DFT results

one added water molecule (whole or as two hydroxyls) in amorphous In-Ga oxide (In:Ga = 3:1) (at a site beside a void where it rests at charge 0 as two hydroxyls, with O bonded to In at 2.06 Å, In at 2.16 Å, and O bonded to In at 2.17 Å, In at 2.21 Å) was studied in HSE (remark: a learned potential made the glass; not checked against measurements, and a related check on crystals missed; one site in one model; includes a lasting rearrangement of the glass), where its ΔE(molecule → 2 OH) equals -0.58 eV.